Relaxed structures from a DFT study of interstitial K in B4C (Cm)

They can include metastable forms and reference structures, such as a clean host or a free molecule. Learned potentials proposed many of the starting structures, and made any amorphous part.

A periodic cell (B252C63K, charge +1), relaxed in r2SCAN with forces of up to 0.17 eV/Å left:
316
Lattice="1.4589 0 13.2618 -10.6971 -8.391 -4.4211 10.6971 -8.391 4.4211" pbc="T T T"
B -8.304 -9.289 -3.095
B -8.302 -7.494 -3.095
B -5.374 -9.766 -2.152
B -5.375 -7.023 -2.15
B -4.502 -11.188 -1.632
B -8.864 -8.388 -1.647
B -4.499 -5.602 -1.626
B -6.295 -11.187 -1.523
B -6.297 -5.603 -1.526
C -5.241 -8.393 -1.324
B -2.202 -5.603 -0.856
B -2.223 -11.187 -0.847
B -6.583 -8.396 -0.847
C -7.923 -8.394 -0.352
C -3.558 -11.187 -0.339
C -3.541 -5.603 -0.349
C -2.639 -13.989 -0.021
B -0.026 -11.187 0.006
B -4.371 -8.389 -0.002
C -2.638 -8.387 -0.021
C -2.634 -2.797 -0.048
B 0.913 -15.335 0.489
B 0.882 -12.628 0.507
B -3.501 -12.549 0.521
B -3.501 -9.826 0.522
B -7.869 -9.75 0.515
B 0.883 -9.747 0.507
B -7.871 -7.033 0.508
B -3.498 -6.952 0.526
B 0.913 -7.04 0.488
B -3.494 -4.239 0.501
B 0.88 -4.161 0.508
B 0.88 -1.432 0.509
B -1.989 -14.888 1.342
B -1.994 -13.087 1.341
B 2.383 -12.086 1.335
B -6.361 -10.286 1.337
B 2.384 -10.29 1.334
B -1.993 -9.288 1.341
B -1.989 -7.487 1.343
B -6.367 -6.49 1.332
B 2.395 -6.489 1.326
B 2.393 -4.694 1.326
B -1.992 -3.703 1.327
B -1.992 -1.889 1.327
B -0.553 -15.858 1.41
B -0.571 -12.104 1.425
B -0.571 -10.27 1.425
B -4.941 -9.297 1.429
B -4.943 -7.478 1.429
B -0.553 -6.517 1.409
B -0.564 -4.693 1.419
B -0.563 -0.901 1.419
B 0.963 -15.354 2.247
B 0.962 -7.021 2.247
B -3.427 -12.563 2.268
B 0.954 -12.613 2.257
B 5.324 -12.572 2.272
B -7.797 -9.764 2.263
B -3.427 -9.812 2.269
B 0.954 -9.762 2.257
B 5.323 -9.803 2.273
B -7.803 -7.012 2.258
B -3.431 -6.961 2.279
B 5.323 -6.96 2.27
B -3.446 -4.21 2.263
B 0.962 -4.177 2.252
B 5.323 -4.218 2.27
B 0.963 -1.417 2.253
B -2.527 -2.797 2.747
B -2.55 -13.986 2.787
B 1.825 -11.188 2.776
B -2.55 -8.389 2.787
B 6.198 -8.382 2.794
B 1.832 -5.596 2.775
B 0.028 -11.187 2.893
B -4.346 -8.391 2.897
B 4.4 -8.381 2.895
B 0.035 -5.603 2.885
C 1.088 -13.989 3.074
C -3.3 -11.188 3.091
C 5.451 -11.188 3.072
C -7.661 -8.388 3.083
C 1.087 -8.385 3.074
C -3.319 -5.585 3.123
C 5.456 -5.591 3.097
C 1.144 -2.797 3.063
B -0.253 -13.964 3.546
B -0.254 -8.41 3.546
B -0.189 -2.798 3.511
B -4.644 -11.187 3.563
B 4.113 -11.188 3.57
B -8.994 -8.381 3.579
B 8.495 -8.381 3.564
B -4.674 -5.569 3.585
B 4.114 -5.588 3.574
C -1.511 -2.797 4.046
C -1.586 -13.963 4.064
C -5.983 -11.188 4.074
C 2.769 -11.188 4.063
C -1.586 -8.411 4.065
C 7.156 -8.381 4.071
C -6.016 -5.593 4.071
C 2.773 -5.589 4.069
B 1.946 -13.995 4.398
C 3.673 -13.99 4.378
B -2.432 -11.187 4.411
C -0.694 -11.187 4.39
B 6.343 -11.188 4.371
B -6.798 -8.391 4.407
C -5.067 -8.402 4.384
B 1.946 -8.381 4.396
C 3.674 -8.386 4.378
B -2.431 -5.63 4.441
C -0.686 -5.614 4.392
B 6.326 -5.595 4.418
B 1.965 -2.796 4.41
C 3.691 -2.796 4.393
B -1.554 -12.616 4.935
B 2.809 -12.554 4.917
B -5.936 -9.831 4.936
B -1.554 -9.758 4.935
B 2.809 -9.821 4.917
B 7.204 -9.745 4.922
B -1.515 -7.068 4.936
B -5.926 -6.957 4.919
B 2.826 -6.952 4.927
B 7.198 -7.032 4.947
B -1.482 -4.207 4.933
B 2.827 -4.233 4.937
B 4.318 -13.083 5.735
B 4.318 -9.293 5.735
B -4.403 -7.533 5.745
B -0.017 -15.862 5.758
B 1.389 -14.897 5.83
B 1.366 -13.094 5.823
B -3.002 -12.093 5.843
B -0.046 -12.089 5.755
B 5.747 -12.107 5.775
B -3.002 -10.281 5.843
B -0.047 -10.286 5.756
B 5.747 -10.268 5.775
B -7.376 -9.295 5.845
B -4.429 -9.312 5.754
B 1.366 -9.281 5.822
B -7.372 -7.473 5.841
B 1.388 -7.478 5.828
B 4.33 -7.494 5.752
B -0.017 -6.512 5.76
B 5.753 -6.506 5.85
B -0.024 -4.71 5.778
B 5.755 -4.686 5.849
B 1.384 -3.704 5.845
B 4.336 -3.697 5.758
B 1.385 -1.888 5.846
B -0.024 -0.882 5.776
B -2.932 -6.626 5.863
B -3 -4.926 6.006
B -4.604 -4.472 6.343
B -1.484 -12.599 6.684
B 2.862 -12.568 6.654
B -5.864 -9.816 6.687
B -1.484 -9.776 6.684
B 2.862 -9.806 6.653
B 7.251 -9.774 6.683
B -1.415 -7.077 6.697
B -5.843 -6.983 6.659
B 2.893 -6.971 6.678
B 7.266 -7.022 6.7
B -1.475 -4.211 6.708
B 2.899 -4.22 6.685
B 3.755 -13.974 7.194
B -0.631 -11.188 7.207
B 6.176 -11.188 7.205
B -4.978 -8.401 7.204
B 3.754 -8.4 7.192
B -0.563 -5.625 7.218
B 3.771 -2.796 7.202
B 1.959 -13.984 7.302
B -2.416 -11.188 7.311
B -6.775 -8.386 7.319
B 1.957 -8.39 7.301
B 10.734 -8.381 7.306
B 6.351 -5.592 7.318
B 1.975 -2.796 7.314
C 2.827 -11.187 7.428
B -2.319 -5.686 7.378
C -5.567 -5.562 7.415
C -1.334 -13.949 7.528
C -5.731 -11.187 7.516
C -1.334 -8.425 7.528
C 7.379 -8.399 7.544
C 3.032 -5.596 7.506
C -1.41 -2.795 7.513
B 1.516 -11.187 7.942
B -2.684 -8.412 7.987
B 6.024 -8.414 8.005
B 1.699 -5.603 7.999
C 0.241 -11.187 8.547
C 5.216 -11.187 8.5
C -4.025 -8.396 8.49
C 4.682 -8.39 8.491
C 0.364 -5.602 8.512
B 3.727 -11.187 8.706
C 1.236 -13.979 8.807
B -4.857 -11.188 8.835
C -3.123 -11.188 8.812
B -9.227 -8.383 8.825
C -7.495 -8.386 8.802
C 1.236 -8.396 8.806
C 10.009 -8.37 8.811
B -4.829 -5.592 8.842
C -3.085 -5.626 8.838
B 3.899 -5.592 8.827
C 5.63 -5.582 8.805
B -0.5 -2.796 8.833
C 1.244 -2.797 8.801
B -0.487 -13.979 8.853
B -0.488 -8.396 8.853
B 8.265 -8.353 8.864
B 4.807 -12.574 9.331
B 4.804 -9.801 9.329
B 4.77 -7.027 9.339
B 0.393 -15.415 9.368
B -3.983 -12.62 9.361
B 0.348 -12.548 9.38
B -3.983 -9.755 9.361
B 0.348 -9.827 9.38
B 9.214 -9.776 9.354
B -3.976 -7.043 9.361
B 0.393 -6.961 9.367
B 9.182 -6.915 9.356
B -3.974 -4.168 9.386
B 0.389 -4.23 9.356
B 4.762 -4.153 9.357
B 0.39 -1.361 9.355
K 7.198 -11.184 9.539
B 1.898 -14.876 10.174
B 1.848 -13.083 10.166
B -2.479 -12.09 10.188
B 3.205 -12.078 10.229
B -2.479 -10.285 10.188
B 3.205 -10.298 10.227
B 1.849 -9.292 10.166
B 1.897 -7.498 10.173
B -2.471 -6.502 10.199
B 6.295 -6.451 10.164
B -2.468 -4.702 10.194
B 6.269 -4.672 10.174
B 1.899 -3.697 10.175
B 1.9 -1.897 10.175
B -1.049 -14.896 10.283
B -1.067 -13.089 10.293
B -5.429 -10.279 10.266
B -1.067 -9.286 10.293
B -1.05 -7.479 10.283
B 7.765 -7.355 10.285
B -5.428 -6.51 10.253
B 3.325 -6.511 10.262
B 3.322 -4.689 10.266
B -1.052 -3.706 10.269
B -1.051 -1.886 10.27
B 7.698 -9.054 10.43
B 6.092 -9.496 10.768
B 0.474 -15.406 11.116
B 0.447 -12.566 11.125
B 4.613 -12.532 11.105
B 0.448 -9.809 11.125
B 4.618 -9.85 11.103
B 9.222 -9.771 11.129
B 0.473 -6.969 11.115
B 4.854 -7 11.079
B 9.285 -6.906 11.117
B 0.467 -4.218 11.105
B 4.835 -4.167 11.108
B 0.468 -1.375 11.104
B 1.359 -13.98 11.626
B 1.361 -8.394 11.626
B 10.137 -8.358 11.639
B 5.72 -5.583 11.624
B 1.342 -2.797 11.621
B 5.625 -11.192 11.725
B 3.923 -5.598 11.741
B -0.45 -2.796 11.733
B -0.451 -13.991 11.759
B 3.782 -11.188 11.781
B -0.45 -8.384 11.759
C 5.134 -8.425 11.832
B 8.381 -8.296 11.801
C 0.579 -11.187 11.94
C 0.6 -5.59 11.929
B 3.723 -13.888 12.245
B 3.727 -8.487 12.246
B 8.014 -5.572 12.407
B 3.625 -2.796 12.416
B 7.956 -11.188 12.469
C 2.397 -13.976 12.869
C 2.399 -8.399 12.868
C 11.065 -8.382 12.931
C 6.672 -5.588 12.911
C 2.285 -2.796 12.913
C 6.614 -11.188 12.979
C 3.14 -11.188 13.249
B 1.471 -5.601 13.246
C 3.202 -5.598 13.223
B 5.868 -8.392 13.264
C 7.612 -8.358 13.259
B 6.722 -9.817 13.807
B 6.722 -6.941 13.782
B 8.229 -9.283 14.615
B 8.227 -7.482 14.619
B 5.264 -13.086 14.683
B 5.264 -9.289 14.683
B 5.268 -7.474 14.673
B 5.268 -3.705 14.687
C 11.297 -8.394 16.35

A periodic cell (B252C63K, charge -1), relaxed in r2SCAN with forces of up to 0.15 eV/Å left:
316
Lattice="1.4589 0 13.2618 -10.6971 -8.391 -4.4211 10.6971 -8.391 4.4211" pbc="T T T"
B -8.308 -7.494 -3.057
B -8.31 -9.294 -3.048
B -5.378 -9.763 -2.126
B -5.373 -7.016 -2.136
B -4.505 -11.185 -1.608
B -8.883 -8.393 -1.614
B -4.496 -5.595 -1.624
B -6.303 -11.169 -1.48
B -6.289 -5.597 -1.502
C -5.252 -8.385 -1.307
B -6.595 -8.396 -0.821
B -2.211 -5.589 -0.837
C -3.442 -11.186 -0.398
C -7.936 -8.394 -0.326
C -3.55 -5.593 -0.335
C -2.678 -13.989 0.01
B -4.37 -8.398 0.007
C -2.636 -8.393 -0.026
B 0.007 -5.591 0.005
C -2.628 -2.792 -0.035
B 0.884 -15.349 0.537
B -3.482 -12.53 0.505
B -3.465 -9.846 0.493
B 0.894 -9.738 0.536
B -3.502 -6.957 0.526
B 0.883 -7.024 0.533
B -3.499 -4.226 0.519
B 0.879 -4.154 0.525
B 0.892 -1.445 0.521
B 0.906 -12.605 0.55
B -7.894 -9.726 0.577
B -7.884 -7.045 0.551
B -1.992 -14.877 1.343
B -1.988 -13.078 1.347
B -1.98 -9.288 1.333
B -1.985 -7.489 1.34
B -1.985 -3.694 1.335
B -1.975 -1.898 1.325
B -0.573 -15.882 1.404
B -0.561 -12.085 1.43
B 2.403 -12.073 1.37
B -0.561 -10.271 1.425
B 2.398 -10.275 1.375
B -6.392 -10.249 1.394
B -4.93 -9.309 1.432
B -4.945 -7.491 1.446
B -6.392 -6.519 1.38
B -0.565 -6.499 1.436
B 2.387 -6.49 1.361
B -0.566 -4.682 1.434
B 2.378 -4.685 1.359
B -0.564 -0.911 1.395
B 0.941 -15.366 2.271
B -3.419 -12.553 2.264
B 0.955 -12.601 2.282
B 5.329 -12.565 2.279
B -3.409 -9.818 2.255
B 0.951 -9.756 2.285
B 5.336 -9.808 2.289
B -7.868 -7.035 2.347
B -3.416 -6.972 2.269
B 0.949 -7.01 2.282
B 5.326 -6.969 2.292
B -3.419 -4.21 2.263
B 0.945 -4.164 2.281
B 5.294 -4.209 2.304
B 0.941 -1.423 2.275
B -7.869 -9.704 2.37
B -2.549 -13.98 2.784
B 1.829 -11.178 2.81
B -2.538 -8.393 2.783
B 6.234 -8.383 2.798
B 1.82 -5.585 2.802
B -2.546 -2.79 2.776
B 0.031 -11.18 2.906
B -4.327 -8.404 2.903
B 4.422 -8.392 2.931
B 0.026 -5.588 2.908
C 1.077 -13.986 3.086
C -3.284 -11.179 3.087
C 5.462 -11.19 3.099
C 1.084 -8.383 3.109
C -3.258 -5.59 3.081
C 5.446 -5.593 3.112
C 1.076 -2.79 3.112
C -7.824 -8.363 3.282
B -4.594 -5.599 3.544
B -0.261 -13.989 3.584
B -4.629 -11.213 3.551
B 4.121 -11.183 3.582
B -0.258 -8.387 3.583
B 4.105 -5.582 3.59
B -0.264 -2.789 3.59
C 7.316 -8.35 4.003
C -1.606 -13.983 4.074
C -5.957 -11.221 4.074
C 2.784 -11.179 4.091
C -1.597 -8.387 4.08
C -5.913 -5.603 4.085
C 2.767 -5.58 4.095
C -1.609 -2.801 4.073
B -9.071 -8.22 4.252
B 1.961 -13.992 4.4
C 3.683 -13.991 4.407
B -2.426 -11.177 4.409
C -0.698 -11.184 4.39
B 6.339 -11.171 4.412
B -6.751 -8.449 4.444
C -5.035 -8.43 4.405
B 1.954 -8.387 4.431
C 3.686 -8.387 4.411
B -2.42 -5.593 4.421
C -0.691 -5.59 4.4
B 6.308 -5.585 4.436
B 1.944 -2.777 4.444
C 3.67 -2.772 4.432
B -1.565 -12.618 4.93
B 2.825 -12.547 4.945
B -1.542 -9.751 4.94
B 7.266 -9.717 4.888
B -1.547 -7.029 4.944
B 7.206 -7.029 4.932
B -1.557 -4.155 4.945
B -5.853 -9.883 4.954
B 2.826 -9.826 4.961
B -5.857 -7.029 4.967
B 2.822 -6.946 4.953
B 2.815 -4.216 4.962
B -0.065 -15.884 5.748
B -0.056 -12.089 5.749
B 1.358 -14.907 5.81
B 1.367 -13.065 5.794
B 4.32 -13.087 5.78
B -3.007 -12.079 5.834
B 5.754 -12.084 5.849
B -2.972 -10.278 5.844
B -0.04 -10.292 5.766
B 5.778 -10.25 5.825
B -4.364 -9.316 5.774
B 4.336 -9.286 5.773
B -4.378 -7.517 5.797
B 4.33 -7.484 5.773
B -0.04 -6.488 5.765
B -0.045 -4.687 5.767
B 4.322 -3.669 5.783
B -0.057 -0.895 5.758
B -7.256 -9.454 5.885
B 1.381 -9.299 5.862
B 1.381 -7.479 5.859
B -2.985 -6.505 5.858
B 5.755 -6.502 5.853
B -3 -4.688 5.856
B 5.754 -4.662 5.851
B 1.373 -3.694 5.865
B 1.362 -1.872 5.88
B -7.278 -7.751 6.029
B -1.514 -12.605 6.666
B 2.865 -12.571 6.705
B -5.759 -9.889 6.717
B -1.474 -9.771 6.691
B 2.891 -9.816 6.713
B 7.288 -9.753 6.661
B -5.814 -7.024 6.735
B -1.472 -7.015 6.693
B 2.893 -6.962 6.7
B 7.273 -7.015 6.685
B -1.486 -4.17 6.693
B 2.888 -4.204 6.706
B 1.785 -13.977 7.234
B 3.763 -13.993 7.21
B -0.617 -11.199 7.208
B -4.902 -8.435 7.239
B 3.771 -8.387 7.217
B -0.607 -5.591 7.209
B 3.75 -2.774 7.235
B -2.415 -11.19 7.316
B 6.354 -11.172 7.309
B 1.975 -8.385 7.329
B 10.712 -8.396 7.309
B -2.403 -5.596 7.325
B 6.35 -5.59 7.321
B 1.958 -2.788 7.338
C -1.554 -13.982 7.434
B -6.651 -8.498 7.405
C -5.7 -11.235 7.543
C -1.334 -8.392 7.512
C 7.403 -8.394 7.494
C -5.774 -5.6 7.528
C 3.018 -5.587 7.526
C -1.355 -2.795 7.508
C 2.989 -11.188 7.556
B 1.641 -11.233 8.045
B -2.661 -8.405 8.019
B 6.066 -8.37 7.975
B 1.674 -5.582 7.997
C 0.816 -13.98 8.508
C 0.295 -11.185 8.511
C -3.989 -8.402 8.541
C 4.733 -8.371 8.496
C 0.332 -5.598 8.501
B -0.689 -13.965 8.762
C -3.15 -11.192 8.826
C 5.622 -11.169 8.817
B -9.188 -8.391 8.803
C -7.448 -8.423 8.846
B -0.478 -8.393 8.843
C 1.252 -8.378 8.818
B 8.257 -8.399 8.819
C 9.982 -8.395 8.797
C -3.133 -5.597 8.817
B 3.89 -5.595 8.843
C 5.626 -5.596 8.819
B -0.488 -2.798 8.836
C 1.244 -2.816 8.814
B -4.872 -11.195 8.874
B 3.878 -11.151 8.873
B -4.876 -5.593 8.85
B 0.364 -15.372 9.296
B 9.123 -6.963 9.346
B 0.329 -1.339 9.339
B 0.409 -12.596 9.359
B 4.804 -12.581 9.375
B -3.988 -9.758 9.389
B 0.394 -9.826 9.359
B 9.136 -9.827 9.35
B 4.798 -9.717 9.367
B -3.987 -7.03 9.377
B 4.765 -7.025 9.367
B 0.381 -6.949 9.367
B -3.987 -4.16 9.371
B 0.38 -4.24 9.363
B 4.768 -4.17 9.367
K 2.775 -14.056 9.619
B 1.917 -1.951 10.145
B -2.553 -12.087 10.184
B 6.281 -12.076 10.205
B -2.494 -10.297 10.199
B 6.292 -10.274 10.183
B 7.695 -9.305 10.247
B 1.913 -9.247 10.177
B 1.888 -7.467 10.187
B 7.676 -7.502 10.245
B -2.481 -6.496 10.194
B 6.271 -6.497 10.184
B -2.479 -4.7 10.19
B 6.274 -4.695 10.186
B 1.884 -3.731 10.176
B -1.113 -14.901 10.252
B -1.18 -13.044 10.264
B -5.437 -10.272 10.298
B 3.379 -10.159 10.293
B -1.054 -9.312 10.283
B -1.058 -7.486 10.28
B -5.429 -6.503 10.288
B 3.318 -6.501 10.274
B 3.317 -4.693 10.273
B -1.059 -3.715 10.277
B -1.069 -1.902 10.283
B 1.748 -16.073 10.445
B 3.284 -11.862 10.426
B 1.684 -12.353 10.797
B 0.414 -15.259 11.101
B 4.834 -12.573 11.139
B 0.48 -9.792 11.104
B 9.195 -9.81 11.093
B 4.897 -9.712 11.126
B 0.454 -6.96 11.119
B 4.835 -7.01 11.116
B 9.172 -6.976 11.08
B 0.452 -4.225 11.115
B 4.838 -4.189 11.117
B 0.463 -1.403 11.069
B 0.146 -12.537 11.171
B 5.749 -11.162 11.647
B 1.34 -8.374 11.638
B 10.067 -8.394 11.605
B 5.691 -5.598 11.639
B 1.343 -2.8 11.618
B 8.268 -8.393 11.714
B 3.905 -5.596 11.742
B -0.458 -2.796 11.744
B -0.517 -13.992 11.832
B 1.22 -13.803 11.758
B 3.99 -11.104 11.804
B -0.457 -8.389 11.753
C 0.769 -11.178 11.872
C 4.987 -8.362 11.96
C 0.591 -5.593 11.95
B -0.7 -11.32 12.108
B 8.014 -11.173 12.429
B 3.637 -8.374 12.417
B 7.845 -5.587 12.387
B 3.641 -2.809 12.401
B 3.581 -13.988 12.456
C 6.679 -11.18 12.944
C 2.298 -8.382 12.924
C 10.856 -8.399 12.917
C 2.3 -2.799 12.908
C 2.247 -13.978 12.971
C 6.562 -5.591 12.981
C 7.56 -8.386 13.233
C 3.198 -5.591 13.245
B 1.498 -11.18 13.271
C 3.243 -11.151 13.276
B 5.838 -8.383 13.286
B 6.712 -9.82 13.801
B 6.683 -6.954 13.812
B 6.653 -4.233 13.822
B 8.216 -9.289 14.608
B 8.195 -7.493 14.6
B 5.272 -13.075 14.709
B 5.275 -9.295 14.721
B 5.265 -7.488 14.726
B 5.242 -3.686 14.732
C 11.507 -8.37 16.197
B 10.07 -8.122 16.519

A periodic cell (B252C63K, charge -2, net moment 1 μB), relaxed in r2SCAN:
316
Lattice="1.4589 0 13.2618 -10.6971 -8.391 -4.4211 10.6971 -8.391 4.4211" pbc="T T T"
B -8.253 -7.467 -3.073
B -8.269 -9.265 -3.048
B -5.362 -9.764 -2.154
B -5.364 -7.007 -2.155
B -4.498 -11.19 -1.639
B -8.791 -8.346 -1.606
B -4.508 -5.58 -1.636
B -6.293 -11.185 -1.523
B -6.304 -5.588 -1.53
C -5.222 -8.389 -1.335
B -2.216 -11.198 -0.844
B -6.547 -8.372 -0.822
B -2.256 -5.521 -0.749
C -3.084 -2.793 -0.355
C -3.559 -11.187 -0.349
C -7.877 -8.376 -0.304
C -3.613 -5.599 -0.329
C -2.644 -13.964 -0.031
B -4.365 -8.39 -0.001
C -2.633 -8.409 -0.029
B -0.013 -5.623 0.032
B 0.954 -15.292 0.529
B 0.879 -12.611 0.522
B -3.509 -12.541 0.516
B -3.506 -9.836 0.519
B 0.874 -9.755 0.521
B -7.876 -9.75 0.53
B 0.906 -7.06 0.521
B -7.869 -7.018 0.547
B -3.496 -6.957 0.518
B -3.45 -4.186 0.535
B 0.911 -4.2 0.531
B 0.946 -1.364 0.545
K -1.128 -2.732 0.748
B -1.973 -14.826 1.297
B -2.006 -13.046 1.331
B 2.386 -12.085 1.339
B -6.369 -10.286 1.346
B 2.381 -10.281 1.337
B -2 -9.323 1.337
B -1.975 -7.544 1.328
B 2.404 -6.503 1.336
B -0.571 -12.089 1.427
B -0.57 -10.283 1.427
B -4.944 -9.299 1.431
B -4.937 -7.478 1.439
B -0.51 -6.62 1.449
B -6.369 -6.481 1.358
B 2.39 -4.702 1.359
B -0.452 -15.72 1.459
B -0.619 -4.916 1.598
B -0.474 -0.645 1.604
B -2.224 -4.419 1.933
B 5.291 -12.563 2.237
B 5.282 -9.797 2.225
B 5.306 -6.967 2.244
B 1.049 -15.284 2.29
B -3.438 -12.555 2.268
B 0.95 -12.592 2.272
B -7.802 -9.763 2.279
B -3.434 -9.825 2.272
B 0.946 -9.771 2.269
B 1.008 -7.066 2.28
B -7.798 -7.012 2.293
B -3.392 -7 2.26
B 0.942 -4.208 2.295
B 5.321 -4.219 2.266
B 0.993 -1.367 2.31
B -3.783 -4.253 2.357
B -2.545 -13.98 2.769
B 1.804 -11.182 2.793
B -2.545 -8.417 2.785
B 6.179 -8.382 2.756
B 1.861 -5.619 2.8
B 0.017 -11.185 2.896
B -4.345 -8.392 2.903
B 4.377 -8.383 2.863
B -2.677 -2.983 2.895
C 5.246 -11.179 2.99
B 0.102 -5.677 2.96
C -3.117 -5.648 3.026
C 1.111 -13.937 3.119
C -3.296 -11.191 3.106
C -7.679 -8.394 3.109
C 1.095 -8.418 3.111
C 5.453 -5.592 3.082
C 1.032 -2.789 3.106
B -4.563 -5.374 3.346
B 3.957 -11.188 3.538
B -0.247 -13.974 3.553
B -4.64 -11.189 3.574
B -9.023 -8.382 3.59
B -0.254 -8.404 3.569
B 4.125 -5.609 3.583
B -0.318 -2.798 3.597
C -5.877 -5.592 4.043
C -1.587 -13.98 4.06
C -5.979 -11.188 4.078
C 2.674 -11.189 4.135
C -1.591 -8.405 4.079
C 6.963 -8.371 4.071
C 2.791 -5.599 4.098
C -1.649 -2.806 4.118
B 6.104 -11.202 4.326
B 8.429 -8.57 4.26
C 3.663 -13.977 4.403
B -2.422 -11.191 4.422
C -0.689 -11.19 4.4
B -6.799 -8.383 4.424
C -5.064 -8.388 4.39
B 1.944 -8.395 4.438
C 3.665 -8.39 4.382
B -2.389 -5.615 4.414
C -0.645 -5.631 4.432
B 6.319 -5.59 4.413
B 1.929 -2.795 4.425
C 3.673 -2.792 4.391
B 1.94 -13.976 4.451
B -1.549 -12.628 4.941
B -5.932 -9.824 4.942
B -1.547 -9.759 4.949
B 7.16 -9.799 4.863
B 7.13 -7.05 4.915
B -5.899 -6.933 4.914
B 2.819 -4.229 4.945
B 2.77 -12.549 4.977
B 2.79 -9.824 4.964
B -1.537 -7.047 4.954
B 2.82 -6.959 4.954
B -1.53 -4.18 4.958
B 4.302 -9.278 5.742
B -4.411 -7.495 5.748
B -0.039 -15.877 5.789
B 4.272 -13.076 5.759
B -2.995 -12.101 5.849
B -0.049 -12.096 5.776
B 5.63 -12.087 5.796
B -0.043 -10.291 5.778
B 5.688 -10.254 5.811
B -4.416 -9.292 5.755
B 4.322 -7.486 5.76
B -2.991 -6.513 5.841
B -0.034 -6.507 5.792
B -2.996 -4.7 5.838
B -0.031 -4.708 5.783
B 4.328 -3.688 5.764
B -0.041 -0.895 5.777
B 1.378 -14.898 5.877
B 1.359 -13.094 5.887
B -2.996 -10.283 5.852
B -7.375 -9.293 5.863
B 1.374 -9.291 5.879
B -7.361 -7.476 5.852
B 1.383 -7.484 5.874
B 5.738 -6.485 5.859
B 5.749 -4.672 5.853
B 1.381 -3.705 5.863
B 1.379 -1.886 5.862
B 8.551 -9.095 6.024
B 7.273 -6.989 6.646
B -1.484 -12.618 6.697
B 2.873 -12.57 6.72
B 7.204 -9.908 6.68
B -5.847 -9.811 6.686
B -1.481 -9.772 6.698
B 2.895 -9.808 6.706
B -5.841 -6.966 6.672
B -1.479 -7.025 6.702
B 2.902 -6.972 6.703
B -1.479 -4.181 6.693
B 2.897 -4.215 6.694
B 3.783 -13.979 7.233
B -0.609 -11.195 7.219
B -4.97 -8.39 7.199
B 3.801 -8.396 7.213
B -0.604 -5.602 7.225
B 3.77 -2.794 7.211
B -2.404 -11.193 7.323
B -6.759 -8.38 7.321
B 1.99 -8.386 7.345
C 7.631 -8.403 7.345
B -2.401 -5.602 7.319
B 6.349 -5.595 7.316
B 1.978 -2.792 7.334
B 1.976 -13.999 7.359
B 6.279 -11.2 7.411
B 10.853 -8.285 7.399
C -1.351 -13.991 7.528
C -5.688 -11.193 7.496
C 3.014 -11.184 7.527
C -1.346 -8.399 7.527
C -5.717 -5.602 7.504
C 3.028 -5.589 7.514
C -1.355 -2.794 7.498
B 6.173 -8.727 7.613
B 1.674 -11.197 8.004
B -2.688 -8.39 7.999
B 1.688 -5.597 7.998
C 4.893 -8.435 8.406
C 0.337 -11.199 8.512
C -4.027 -8.393 8.496
C 0.351 -5.6 8.507
C 1.245 -14.007 8.849
B -4.851 -11.188 8.835
C -3.121 -11.191 8.815
C -7.467 -8.354 8.821
B -0.477 -8.392 8.849
C 1.254 -8.391 8.828
B 8.319 -8.386 8.79
C 10.059 -8.357 8.842
B -4.858 -5.604 8.825
C -3.131 -5.596 8.804
B 3.91 -5.612 8.825
C 5.639 -5.598 8.798
B -0.469 -2.787 8.812
C 1.253 -2.789 8.821
B -0.483 -14.004 8.86
B 3.872 -11.192 8.856
C 5.577 -11.181 8.851
B 4.772 -9.748 9.344
B 4.843 -7.071 9.292
B -3.997 -4.162 9.344
B 0.375 -15.446 9.415
B -3.988 -12.625 9.359
B 0.386 -12.564 9.379
B 4.766 -12.639 9.355
B -3.977 -9.752 9.359
B 0.391 -9.832 9.37
B 9.149 -9.824 9.368
B -3.973 -7.029 9.356
B 0.393 -6.952 9.38
B 9.164 -6.946 9.356
B 0.392 -4.233 9.362
B 4.768 -4.165 9.353
B 0.385 -1.344 9.384
B 1.875 -14.923 10.234
B 1.89 -13.11 10.203
B -2.476 -12.093 10.181
B 6.271 -12.092 10.184
B -2.471 -10.292 10.18
B 6.271 -10.292 10.178
B 1.898 -9.292 10.191
B 7.694 -9.289 10.235
B 1.902 -7.49 10.192
B 7.705 -7.478 10.226
B -2.472 -6.486 10.182
B 3.35 -6.531 10.238
B 6.293 -6.493 10.156
B -2.488 -4.69 10.164
B 6.281 -4.697 10.168
B -1.065 -3.712 10.206
B 1.888 -3.696 10.195
B -1.072 -1.869 10.217
B 1.875 -1.872 10.215
B -1.068 -14.908 10.295
B -1.058 -13.087 10.28
B 3.317 -12.111 10.276
B -5.416 -10.275 10.272
B 3.321 -10.274 10.272
B -1.049 -9.301 10.275
B -1.051 -7.48 10.28
B -5.403 -6.503 10.259
B 3.324 -4.698 10.262
B 0.456 -12.576 11.123
B 4.842 -12.614 11.107
B 0.462 -9.816 11.117
B 4.84 -9.762 11.099
B 9.207 -9.804 11.104
B 0.454 -6.957 11.136
B 4.859 -7.027 11.07
B 9.21 -6.967 11.109
B 0.429 -4.205 11.125
B 4.849 -4.18 11.097
B 0.395 -15.469 11.21
B 0.398 -1.356 11.18
B 5.715 -11.188 11.621
B 1.338 -8.39 11.634
B 10.082 -8.388 11.641
B 5.721 -5.6 11.608
B -0.663 -2.797 11.643
B 1.335 -2.788 11.622
B 1.317 -14.008 11.652
B 3.916 -11.186 11.74
B -0.458 -8.395 11.746
B 8.282 -8.384 11.72
B 3.923 -5.609 11.722
B -0.474 -13.993 11.755
C 0.587 -11.192 11.943
C 4.97 -8.383 11.907
C 0.542 -5.586 11.984
B 3.636 -13.96 12.389
B 8.005 -11.182 12.419
B 3.633 -8.408 12.388
B 8.004 -5.601 12.423
B 3.671 -2.792 12.38
C 2.307 -13.952 12.913
C 6.66 -11.186 12.909
C 2.302 -8.408 12.912
C 11.03 -8.385 12.929
C 6.659 -5.586 12.905
C 2.354 -2.787 12.922
C 3.195 -11.182 13.236
B 5.825 -8.376 13.23
C 7.55 -8.383 13.207
C 3.191 -5.613 13.232
B 1.513 -16.725 13.28
B 1.461 -11.186 13.259
B 6.692 -9.813 13.756
B 6.706 -6.95 13.762
B 8.201 -9.283 14.579
B 8.209 -7.491 14.591
B 5.258 -13.093 14.668
B 5.245 -9.273 14.655
B 5.264 -7.471 14.658
B 5.266 -3.701 14.692
C 11.136 -8.422 16.54
